atomic H adsorbed on hydroxylated α-Al2O3(1-102), with 4.1 terminal OH and 4.1 bridging OH per nm² (0.82/nm² coverage) was studied in ωB97M-V//r²SCAN+rVV10 (remark: not checked against measurements), where its adsorption energy (negative if bound) equals -0.45 eV and its adsorption energy (against half a free H2 molecule) equals 1.91 eV.